Calculated properties

| crystal | symmetry | theory | result |
|---|---|---|---|
| CdSbCl | P2_1/m, No. 11 | rVV10 | effective mass of electrons 0.16 m0 |
| MgIn2GeN4 | I-42m | HSE12 | Debye temperature ΘD from the average sound velocity 497.8 K |
| Hf2S3Te | P3m1, No. 156 | rVV10 | cell volume per atom 24.7 A^3/atom |
| Al3Ga2N4P | Imm2, No. 44 | HSE06 hybrid DFT | cell volume per atom 12.2 A^3/atom |